rhombohedral LaTiN₂ (R-3m) / DFT (PBEsol) / N(E) within ~0.2 eV of EF 0.302 states/eV per atom / mean carrier speed at the Fermi energy 6.289 10⁵ m/s / G_Hill 117.9 GPa / VRH Young's modulus 294.0 GPa / elastic tensor component C11 302.7 GPa / elastic tensor component C12 85.03 GPa
rutile-type RuO₂, +3% biaxial strain parallel to (110), zero out-of-plane strain / rSCAN / N(E) within ~0.2 eV of EF 0.557 states/eV per atom
orthorhombic TiCrRu₅Ir (Amm2), under 8 GPa pressure / r2SCAN meta-GGA / N(E) within ~0.2 eV of EF 0.954 states/eV per atom
rhombohedral YGaH₆ (R-3m), (0001)-plane biaxial strain: -1% / HSE06 hybrid DFT / N(E) within ~0.2 eV of EF 0.051 states/eV per atom / strain energy per atom 0.954 meV/atom / average in-plane stress (tensile positive) -1.813 GPa
cubic CrFeCoGe (F-43m) / OFR2 (remark: doubtful) / N(E) within ~0.2 eV of EF 0.720 states/eV per atom / mean carrier speed at the Fermi energy 1.795 10⁵ m/s / spin polarization near the Fermi level 41.27 % / largest atomic spin magnetic moment 2.688 μ_B
trigonal GaB₂Sb₃ (P3m1) / rMS-RPBEl / N(E) within ~0.2 eV of EF 0.098 states/eV per atom
hexagonal Hf₆NiGe₂ (P-62m) / HSE06 hybrid DFT / N(E) within ~0.2 eV of EF 0.567 states/eV per atom / G_Hill 75.14 GPa / VRH Young's modulus 190.9 GPa / elastic tensor component C11 245.9 GPa / elastic tensor component C12 72.36 GPa / elastic tensor component C13 113.3 GPa
Ta8Al (I4/mmm), +1% biaxial strain in the (001) plane / r2SCAN meta-GGA / N(E) within ~0.2 eV of EF 0.995 states/eV per atom / strain energy per atom 2.373 meV/atom / average in-plane stress (tensile positive) 1.878 GPa
trigonal Sn₂ZrS₃Te₃ (P3m1) / r²SCAN-L / N(E) within ~0.2 eV of EF 0.214 states/eV per atom
CaAg2InS4 (I-42m) / HSE06 hybrid DFT / N(E) within ~0.2 eV of EF 0.150 states/eV per atom / G_Hill 14.70 GPa / VRH Young's modulus 40.40 GPa / elastic tensor component C11 114.6 GPa / elastic tensor component C12 59.30 GPa / elastic tensor component C13 19.78 GPa
HfV2C2 (R-3m) / r2SCAN meta-GGA / N(E) within ~0.2 eV of EF 0.389 states/eV per atom
cubic HfZrMoIr (F-43m) / r²SCAN+rVV10 / N(E) within ~0.2 eV of EF 0.812 states/eV per atom / mean carrier speed at the Fermi energy 4.082 10⁵ m/s